DFT results

| Compound | Theory | Remark | Result |
|---|---|---|---|
| CHNH₂ on Ru(0001) | r2SCAN+rVV10//rev-vdW-DF2 | the same calculation in rev-vdW-DF2 missed its lab check | energy of formation from CH₄(g), NH₃(g) and H₂(g) 0.52 eV |
| H adatom on Hf/N-terminated HfN(100) | RPBE//rev-vdW-DF2 | the same calculation in rev-vdW-DF2 missed its lab check; the program warned about an electronic state | ΔE_form, H₂(g) reference -0.36 eV |